Calculated properties

With EAM (force field), we obtain for Ti4Mg3 (P6/mmm) a lowest optical phonon at the zone centre (negative if imaginary) of 61.59 cm⁻¹. With rVV10, we obtain for IrSF (P3m1) (remark: without LO-TO splitting) a highest zone-center phonon frequency of 443 cm-1. With r2SCAN, we obtain for Y2SnN (R-3m) a volume of 20.8 Å³/atom. Calculations on tetragonal Cs2TaOF5 (#107) with MACE-MPA-0 (machine-learned potential) yield a lowest optical phonon at the zone centre (negative if imaginary) of 22.25 cm⁻¹. With GW (G₀W₀@HSE06), we obtain for orthorhombic ordered In0.75Al0.25Sb (#25) a calculated band gap of 0.91 eV. With SevenNet-0 (machine-learned potential), we obtain for Nb3VZn2C2 (P3m1) a lowest optical phonon at the zone centre (negative if imaginary) of 53.50 cm⁻¹. Calculations on HfNbC (Fmmm) with PET-OMat-S (machine-learned potential) yield a volume of 13.9 Å³/atom. Calculations on K2ZnO2 (I4/mmm) with r2SCAN yield a volume of 20.1 Å³/atom. Calculations on monoclinic GeSn4C (#8) (at 4.5 GPa) with r2SCAN yield a calculated band gap of 0.00 eV. Calculations on tetragonal ZnHg4Se4Te (#119) with MACE-MPA-0 (machine-learned potential) yield a shear modulus (Hill average) of 14.41 GPa, a Young's modulus (Hill average) of 38.70 GPa, an elastic constant C11 of 64.61 GPa, an elastic constant C12 of 21.88 GPa, an elastic constant C13 of 36.33 GPa and an elastic constant C33 of 51.35 GPa. Calculations on rhombohedral WTe2 (#160) (+3% biaxial strain in the (0001) plane) with r2SCAN+rVV10 yield a volume of 27.1 Å³/atom. Calculations on BaSbSi (P-6m2) (on the lattice of BaGeSi) with AM05 (remark: doubtful) yield a mean Fermi velocity of 7.113 10⁵ m/s. Calculations on Zr3Se5Te (P3m1) with rVV10 yield a volume of 26.9 Å³/atom. Calculations on triclinic Ba2TlInBr5Cl (#1) (on the lattice of Sr2TlInBr5Cl) with evGW@r2SCAN yield a calculated smallest direct gap of 5.552 eV. With PBEsol, we obtain for orthorhombic YNiAl2 (#63) an electron-phonon coupling constant λ of 0.258 and an electrons' mean free path at 300 K of 8.306 nm. Calculations on InSbGeTe4 (R3m) (-2% biaxial strain in the (0001) plane) with r2SCAN+rVV10 yield a volume of 29.7 Å³/atom.